First-principles data

Crystal & Symmetry & Functional & Double refraction at 193 nm calculated from HSE06 hybrid-functional bands & n(193 nm, HSE06) \\
\hline
Mg2HgCdS4 & I-42m & HSE06 & 0.183 & 2.61 \\
LuYO3 & P63/mmc & HSE06 & 0.107 & 2.29 \\
alpha-TeO$_{2}$ & No. 92 & HSE06 & 0.311 & 2.09 \\
La$_{2}$CuFeO$_{6}$ & No. 148 & HSE06 & 0.002 & 2.00 \\
BaPdF$_{5}$ & No. 15 & HSE06 & 0.933 & 2.04 \\
Bi8SiF6 & I4mm & HSE06 & 0.068 & 0.92 \\